DFT results

aqueous half-reaction [VO2Cl(OH)]⁻ + H2O + e⁻ ⇌ [VOCl(OH)3]²⁻ / PBE0-D3(BJ)/SMD//B3LYP-D4 with no outer waters and a literature proton hydration energy (remark: the same calculation in ωB97M-V/SMD missed its lab check; the method's mean absolute error on like measurements is 0.38 V) / standard reduction potential E° versus the standard hydrogen electrode -0.37 V
amorphous In-Zn oxide (In:Zn = 1:5), O atom (bonded to 4 Zn at 1.91 to 2.06 Å), defect-free, quenched sample 2 / r2SCAN (remark: such values missed their lab check; a learned potential made the glass) / ¹⁷O quadrupole coupling C_Q (eQV_zz/h) -2.01 MHz / asymmetry parameter η of the electric field gradient tensor 0.84
bare Si(100) p(2×2) surface with tilted dimers, surface Si atom (bonded to 3 Si, and to O of the adsorbate; 0.4 Å below the adsorbate-free surface's top heavy atom) beside intact adsorbed acetylacetone (enol), adsorption density 0.85 nm⁻² / HSE06 ΔSCF on r²SCAN+rVV10 geometries (remark: at best metastable, as a reacted form is lower) / Si 2p3/2 binding energy (referenced to the vacuum level of the adsorbate-free surface, calibrated to one measured line) 104.98 eV / XPS chemical shift of Si 2p3/2 from the substrate component 0.69 eV
hafnium oxide HfO2 (space group Pca2_1, orthorhombic), point defect Cd(Hf) / r²SCAN with HSE06 band edges (remark: a further charge may be stable) / maximum stable charge state 0.00 e / lower end of the stable charge-state range -2 e
BN (space group F-43m), W on B's site / HSE06 / shortest W–N bond length, q = -1 1.83 Å / Δr(W) from the lattice site, q = -1 0.23 Å
dissociation step *CC(O)CHC(C)O → *CHC(C)O + *CCO on the (211) facet of Rh / harmonic transition-state theory on RPBE//rev-vdW-DF2 / 200 °C forward rate constant, log10(k/s⁻¹) 4.3 / 300 °C forward rate constant, log10(k/s⁻¹) 6.1 / 400 °C forward rate constant, log10(k/s⁻¹) 7.3 / log₁₀(k_−1/s⁻¹), reverse step, per site with θ = 1 for each reacting adsorbate, T = 300 °C 1.0
solid C5H10Ge (SMILES C#[C][Ge]([CH3])([CH3])[CH3]), molecular crystal, space group P21, 6 formula units per primitive cell, hypothetical packing copied from the Si analogue / PBE0-D4//rev-vdW-DF2 (remark: the same calculation in rev-vdW-DF2 missed its lab check on differences between like compounds) / energy of sublimation in the static-lattice approximation 54.5 kJ/mol / heat of sublimation at 298 K (approximated as static energy − 2RT) 49.5 kJ/mol / D4 term of the sublimation energy excluding zero-point and thermal effects 53.8 kJ/mol
first intermediate in the aqueous cleavage of the Si-N bond of SiF3-N(SiH3)2 (a cluster model of silicon nitride) by acid hydrolysis with H3O⁺, 3 further explicit waters, etchant at 1 mol/L, associative path; at this point: adduct / ωB97M-V/SMD//B3LYP-D4 / Wiberg bond index (WBI) for the Si-N bond to the departing group 0.77 / IAO partial charge of the central Si 1.99 e / charge of the departing N atom in the intrinsic atomic orbital basis -1.34 e / Si-O Wiberg bond order (new bond) 0.37
dimerized Ge(100) slab (2×1 reconstruction, one terminal H per dimer atom), band of the symmetric C-H stretch of CH3 bonded to N (mixed with the C-H stretch of CH2 bonded to C and N; the higher in wavenumber of 2 such; one mode per cell) at the reacting site after the step Ge-H* + Hf(NEtMe)4 → Ge-Hf(NEtMe)3* + HNEtMe, 1.3 nm² surface cell / PBEsol (remark: not checked against measurements; the product may have lower forms) / IR intensity per cell with the field normal to the surface 0.1 km/mol
dissociation of adsorbed CHNH into CNH* and H* on Si-terminated TaSi2(10-12) / harmonic transition-state theory on r²SCAN+rVV10//rev-vdW-DF2 (remark: the same calculation in rev-vdW-DF2 missed its lab check on barriers; the surface itself rearranges) / 200 °C forward rate constant, log10(k/s⁻¹) 1.9 / 300 °C forward rate constant, log10(k/s⁻¹) 4.0 / 400 °C forward rate constant, log10(k/s⁻¹) 5.4 / log₁₀(k_−1/s⁻¹), reverse step, per site with θ = 1 for each reacting adsorbate, T = 300 °C 3.4
Mo-site N in free-standing MoSi2N4 single layer / r²SCAN+rVV10 (remark: such values missed their lab check) / (1−/2−) charge transition level above the VBM 2.17 eV / (1−/2−) charge transition level below the CBM -0.27 eV / vacuum-referenced (-1/-2) charge transition level -3.30 eV
polar orthorhombic (Pca21) Hf0.5Zr0.5O2 with Mg on 3.12% of the cation sites and compensating vacancies on 1.56% of the O sites, (111) film at -3% biaxial strain, one quasi-random Zr16Hf15MgO63 cell, single domain, axis 1 the long one and 3 along the polarization as counted from fluorite / PBEsol (remark: not checked against measurements) / piezoelectric tensor component e33 -2.13 C/m² / piezoelectric tensor component e31 -0.87 C/m² / piezoelectric tensor component e32 -1.79 C/m² / piezoelectric tensor component e15 -0.13 C/m² / piezoelectric tensor component e24 0.81 C/m²